Simulation summary

Q: What does HSE06@PBE give for niobium pentoxide (Pmmn)?
A: The calculated energy gap is 4.08 eV.
Experiment gives Nb2O5 (phase not stated) a band gap of 3.41 eV.